According to HSE06 (partly with r2SCAN force constants) + T-matrix and Boltzmann transport, S on Ge's site in zinc-blende GeSi [F-43m] (ordered model, neutral, 1e20 defects/cm³) (remark: the same calculation in r2SCAN missed its lab check; rough, as its electronic state depends on the k-points; the real, disordered material conducts heat much less well; rough, as a distortion around the defect is nearly unstable; the force constants are rough) has an average defect scattering rate of 0.5 THz phonons from mass contrast alone of 0.0029 ns⁻¹, an average defect scattering rate of 1 THz phonons from mass contrast alone of 0.047 ns⁻¹, an average defect scattering rate of 1.5 THz phonons from mass contrast alone of 0.25 ns⁻¹, an average defect scattering rate of 2 THz phonons from mass contrast alone of 0.90 ns⁻¹, an average defect scattering rate of 3 THz phonons from mass contrast alone of 9.1 ns⁻¹ and an average defect scattering rate of 4 THz phonons from mass contrast alone of 35 ns⁻¹.

At the HSE06 (partly with r2SCAN force constants) + T-matrix and Boltzmann transport level, zinc-site gold in ZnInGaO4 [R3m] (ordered approximant, net defect charge +1 e, 1×10²⁶ defects/m³, e-ph scattering omitted) (remark: the same calculation in r2SCAN missed its lab check on dopants that give free carriers; the real, disordered material conducts heat much less well) shows an average defect scattering rate of 1.5 THz phonons from mass contrast alone of 4.4 ns⁻¹.